Computed values

Formula & Space group & System & Theory & Result & lab value \\
\hline
Ca₂CdI₆ & P-31m, no. 162 & - & PET-OMat-S+D3(BJ) (machine-learned potential) & shear modulus (VRH average) 7.76 GPa; Young's modulus (Voigt–Reuss–Hill average) 19.85 GPa; stiffness matrix element C11 33.19 GPa; stiffness matrix element C12 11.02 GPa; stiffness matrix element C13 7.84 GPa; stiffness matrix element C33 19.82 GPa & - \\
Mg2SiO4 & Cmc21 & at 15 GPa & r2SCAN+D3(BJ) & average electronic part of the relative permittivity 3.041; directionally averaged long-wavelength refractive index 1.744 & Mg2SiO4 (olivine) at ambient pressure: refractive index = 1.651 (at 589 nm, mean index) \\
Mg₈Ni₃Rh & C2/m, no. 12 & - & SevenNet-l3i5 (machine-learned potential) & ΔEf -0.20 eV atom⁻¹ & - \\
ordered BaGa₀.₅Al₀.₅ & R3m, no. 160 & - & optB86b-vdW+U & DOS within ~0.2 eV of EF 0.706 states/eV per atom & - \\